DFT results

Task: estimate the r2SCAN meta-GGA result for BiSc31O32(O2)16 in Cm.
Answer: enthalpy of formation -3.06 eV per atom

Task: estimate the HSE06 hybrid DFT result for ScIn3S6 in I41/amd.
Answer: enthalpy of formation -1.03 eV per atom

Task: estimate the r2SCAN+rVV10 result for perovskite-type CeRh3B.
Answer: enthalpy of formation -0.78 eV per atom

Q: What does HSEsol give for Ag4Zn7In4SnTe16 in P1 (ISPIN = 1)?
A: The enthalpy of formation is -0.42 eV per atom.